First-principles data

With r2SCAN meta-GGA, we obtain for Sr<sub>3</sub>Li<sub>2</sub>Si<sub>2</sub> (Pbcm) a VB1–VB2 splitting of 0.13 eV.
Calculations on Mn1 P3 Rh4 Y2 (P-4m2) with r2SCAN meta-GGA yield a slope of ln(magnetic moment) vs. ln(volume) of 0.81 and a bulk modulus of 168 GPa.
With r2SCAN+U, we obtain for MoFr<sub>3</sub>F<sub>8</sub> (I-42m) an electron effective mass m* of 3.90 m₀.
With r2SCAN+rVV10, we obtain for C<sub>14</sub>H<sub>20</sub>Cl<sub>2</sub>N<sub>4</sub>O<sub>4</sub> (P-1) a nearest-neighbour bond length d(H–O) of 1.00 Å, a nearest-neighbour bond length d(C–H) of 1.08 Å, a nearest-neighbour bond length d(C–O) of 1.24 Å, a nearest-neighbour bond length d(C–N) of 1.28 Å, a nearest-neighbour C–C distance of 1.38 Å and a nearest-neighbour bond length d(C–Cl) of 1.75 Å.
Calculations on Bi<sub>3</sub>Sc<sub>4</sub> (I-43d) with r2SCAN+rVV10 (remark: metallic, and in good metals electrons carry most of the heat) yield a bulk modulus divided by modulus of rigidity of 1.98, a longitudinal acoustic velocity of 3.90 km/s, a transverse sound velocity of 2.14 km/s, a mean sound velocity v<sub>m</sub> of 2.39 km/s, a Debye temperature (Θ<sub>D</sub>) of 243 K and a κ<sub>min</sub> of 0.53 W m⁻¹ K⁻¹.
With r2SCAN meta-GGA, we obtain for Zn<sub>8</sub>AuRh<sub>2</sub> (C2/m) a principal component of the electric field gradient at the rhodium site of -3.18 ×10²¹ V/m² and a Rh quadrupolar asymmetry parameter η<sub>Q</sub> of 0.82.
With r2SCAN+rVV10 shifted to the HSE06 gap, we obtain for C<sub>26</sub>H<sub>37</sub>ClO<sub>6</sub>SSi (P1) a n(0) of 1.66, an optical dielectric constant of 2.74, a refractive index at 589 nm of 1.68, a long-wavelength Δn of 0.062, a double refraction for 589 nm light of 0.067 and an Abbe no. of 37.
With r2SCAN meta-GGA, we obtain for In<sub>4</sub>PdMg (I4/mcm) an imaginary part of the interband dielectric function at 0.5 eV of 122, an imaginary part of the interband dielectric function at 0.75 eV of 61, an imaginary part of the interband dielectric function at 1 eV of 46, an imaginary part of the interband dielectric function at 1.25 eV of 35, an imaginary part of the interband dielectric function at 1.5 eV of 35 and an imaginary part of the interband dielectric function at 2 eV of 28.